First-principles data

| Crystal | Space group | System | Method | Remark | Result |
|---|---|---|---|---|---|
| one Ne atom on free-standing graphene with a divacancy whose 4 rim atoms each carry one H | - | - | r2SCAN+rVV10 | r2SCAN+rVV10 missed its lab check on the few such cases measured | potential energy at the permeation saddle point relative to infinite gas–sheet separation 3.25 eV; energy of the physisorbed state relative to the separated adsorbate and surface -0.072 eV; E$_a$ for membrane permeation (from the physisorbed state) 3.32 eV |
| hydroxylated (101) face of α-cristobalite (SiO$_2$) bearing 4.9 Q³ silanols per nm² | - | etch step (*NH)SiF2(CH3) + HF(g) → *NH2 + SiF3(CH3)(g) (HF breaking the last Si-N back bond), 1.63 nm² cell | HSE06-D3(BJ)//r2SCAN+rVV10 with a CCSD(T) cluster correction | r2SCAN+rVV10 missed its lab check on barriers | ΔE‡ relative to the adsorbed reactants 0.58 eV; ΔE‡ measured from the separated reactants 0.17 eV; transition-state energy relative to the adsorbed products 1.14 eV; overall E$_a$ (max. rise from any state to a later one, incl. desorption) 0.58 eV |
| p(2×2) asymmetric-dimer phase of clean Si$_{0.5}$Ge$_{0.5}$(100) | - | Al atom (in CH3AlCl; bonded to C and Cl, and to Ge of the surface) of reacted AlMe2Cl (split into CH3AlCl (on Ge and Si) and CH3 (on Si)), coverage 0.82 per nm² | r2SCAN ΔSCF on r2SCAN+rVV10 geometries | not checked against measurements; one random arrangement of the alloy; other products may be lower | Al 2p3/2 core-electron binding energy shift (ΔCEBE) relative to Al attached to 2 C and Cl in an isolated (CH3)2AlCl molecule -1.22 eV; initial-state contribution to the Al 2p3/2 core-level shift relative to Al bonded to 2 C and Cl in gaseous AlMe2Cl 1.62 eV; final-state (screening) contribution to the Al 2p3/2 core-level shift relative to Al bonded to 2 C and Cl in gaseous AlMe2Cl -2.84 eV |
| monoclinic HfO2 | P21/c | Lu on Hf's site next to Ta on Hf's site, charge -1, spin 1/2, about C1 symmetry, nucleus: O with 3 Hf at 2.11 to 2.27 Å and 1 Ta at 2.20 Å, 2.2 Å from the atom with the most spin | DD-PBE0 on HSE06 geometries | the sign means little, as η is near 1 | ¹⁷O nuclear quadrupole coupling e²Qq/h 1.10 MHz |